Formula & Symmetry & System & Theory & Remark & Result \\
\hline
Mg₂PdAl & P6₃/mmc, #194 & - & BLYP & doubtful: it includes the strain energy of another functional's geometry & formation energy per atom -0.58 eV per atom \\
Mo₂Pd₃ & - & (001)-oriented film, about 10 Å thick ({100} on the underlying cubic axes), with Ni for the outermost Pd & LDA & - & computed electronic band gap 0.00 eV \\
CeCu2In & Fm-3m & neutral Cu-on-Ce antisite, 32-atom cell & BEEF-vdW & doubtful & net μ_spin per cell 4.853 μB \\
Ti5Pd & Cmmm & - & TM & - & formation energy per atom -0.16 eV per atom \\